Calculated properties

## C20H28Br2O4 in P21/c, #14, at 4 GPa
optB86b-vdW results
direction-averaged hole mass m_h (harmonic mean): 3.170 m_0

## SrCaHf2O6 in P4/mmm, #123, constrained to the SrPbHf2O6 lattice
MS2 results
remark: doubtful
direction-averaged hole mass m_h (harmonic mean): 1.277 m_0